With rev-vdW-DF2//r2SCAN+rVV10, we obtain for SiHMe3 adsorbed on dried amorphous SiO2, with strained, exposed Si and 1.4 free OH per nm² (coverage 0.69 per nm², reacted: split into SiC3H9 (on O) and H (on Si), 1 Si-H bond opened) (remark: the same calculation in r2SCAN+rVV10 missed its lab check; one small patch, and a learned potential made the glass; the surface is metastable, as it has a lower form; other products may be lower) an E$_{ads}$ for reactive adsorption from the gas phase (negative if exothermic) of -2.80 eV.
Calculations on MoO$_{2}$Cl$_{2}$ on NH$_{2}$/H-terminated Si(100)-(2×1), one of each per dimer, with the NH$_{2}$ groups all on one side of the dimer row (coverage 0.85 per nm², reacted: split into MoOCl2 (on N) and O (on Si), 1 Mo-O bond opened) with RPBE-D3//r2SCAN+rVV10 (remark: not checked against measurements; other products may be lower) yield an E$_{ads}$ for reactive adsorption from the gas phase (negative if exothermic) of -1.78 eV.